Simulation summary

At the r2SCAN on HSE06 geometries level, the Sn(Hf)–Y(Hf) complex in monoclinic HfO2 (P2_1/c) (charge +1, spin 1, about C1 symmetry, nucleus: O with 2 Hf at 2.11 to 2.20 Å and 1 Y at 2.25 Å, with the most spin) (remark: in a test radical the isotropic part was over 25% off the all-electron value) shows an a_iso(¹⁷O) of -36.8 MHz and a uniaxial hyperfine constant b of the oxygen-17 nucleus (A∥ = a + 2b) of -47.8 MHz.
According to HSE06, Al on Zr's site next to Ge on Zr's site in monoclinic ZrO2 (P21/c) (charge 0, spin 1/2, about C1 symmetry, nucleus: O with 1 Al at 1.88 Å and 2 Zr at 2.02 to 2.15 Å, 2.61 Å from the atom with the most spin) (remark: a lower, rearranged state exists) has an a_iso(¹⁷O) of -2.56 MHz, a uniaxial hyperfine constant b of the oxygen-17 nucleus (A∥ = a + 2b) of -3.46 MHz, an e²qQ/h for ¹⁷O of -0.99 MHz, an electric field gradient asymmetry parameter of 0.57, a net unpaired spin inside the atomic Voronoi polyhedron of 0.017 electrons and a p-projected spin magnetization within the atom's PAW sphere of 0.016 electrons.